Simulation summary

Within r²SCAN, SmMnSbO in P4/nmm, no. 129 is found to have a thermal-conductivity-weighted median phonon mean free path at room temperature from r2SCAN BTE calculations of 22.8 nm and a four-phonon contribution to the total scattering rate of heat-carrying phonons at room temperature (BTE, r2SCAN) of 8.5 %.
KBiTi2O6 in Pmm2, no. 25 was studied in r²SCAN, where its computed electronic band gap equals 3.14 eV. Experimentally, K0.5Bi0.5TiO3 (alloy, P4mm) has an optical gap of 3.01 eV (ceramic, direct, UV-visible).
Within r²SCAN, the (001) surface of Ta2W3Si10 in I4/mmm is found to have a surface energy σ of 2.48 J m-2.
Within HSE, Mg2AlTaO6 in R3 is found to have a mean atomic volume of 10.2 Å³/atom.
Mn2Al8C5 in R-3m, no. 166 was studied in r²SCAN, where its incompressibility equals 119 GPa.
ordered OsTe0.75Se1.25 in R3, no. 146 (element: Te) was studied in r²SCAN+rVV10, harmonic, where its lowest Γ-point optical phonon frequency (r2SCAN, negative if imaginary) equals 109 1/cm, its largest vibrational wavenumber at the Brillouin-zone centre (r2SCAN, LO shift omitted) equals 250 1/cm, its lowest wavenumber of the cell-doubling phonons calculated with r2SCAN (negative if imaginary) equals 72 1/cm, its frequency of the most unstable phonon mode from r2SCAN (negative, or 0 if all modes are stable) equals 0 1/cm, its highest phonon frequency calculated with r2SCAN equals 256 1/cm and its mean vibrational frequency from the r²SCAN functional equals 183 1/cm.
Within r²SCAN, with a whole hole, GaSO3Cl2F in P-1, no. 2 (element: F, hole: whole) is found to have a position of the first maximum in the first derivative of the full-core-hole F K-edge XAS spectrum of 688.7 eV, an energy of the first absorption maximum at the fluorine K edge in the full-core-hole (FCH) approximation of 689.1 eV, a cross-section σ at the first fluorine K-edge NEXAFS peak with a full 1s hole of 1.764 Mb and a F K-edge XAS energy at maximum intensity, E_max (FCH) of 689.1 eV.
Within r²SCAN+rVV10, NiPdS3 in P-1, no. 2 is found to have a crystallographic density D_x of 4.47 g/cm³, a cohesive energy per atom of 3.98 eV atom⁻¹ and a density of states at the Fermi level of 0.136 per eV per atom.
Within r²SCAN, Gd2Si2O7 in P21/c, no. 14 is found to have a thermal-conductivity-weighted median phonon mean free path at room temperature from r2SCAN BTE calculations of 21.7 nm and a four-phonon contribution to the total scattering rate of heat-carrying phonons at room temperature (BTE, r2SCAN) of 6.7 %.
Within r²SCAN+rVV10, the NF3(201) surface in Fd-3, no. 203 is found to have a surface energy σ of 0.03 J m-2.
CuAlS2 in Pna21, no. 33 was studied in PBEsol, with HSE06's band energies, where its percentage of n-type resistivity due to acoustic-phonon scattering, rounded to the nearest 5% equals 5 %, its electron momentum scattering time equals 100 fs, its μ_e (best axis, full e–ph matrix elements) equals 790 cm²/(V s), its magnitude of the thermoelectric power α for electron doping of 10¹⁸ cm⁻³ within that model equals 260 μV K⁻¹, its conduction-band density-of-states mass from the HSE06 band structure equals 0.24 mₑ and its n-type weighted mobility μ_n(m_d*/m_0)^(3/2) equals 83 cm²/(V s).
Within r²SCAN+U, WMo2O6 in P321, no. 150 is found to have a crystallographic density D_x of 7.34 g/cm³ and an E_hull (compound itself excluded from the hull) of 21 meV atom⁻¹.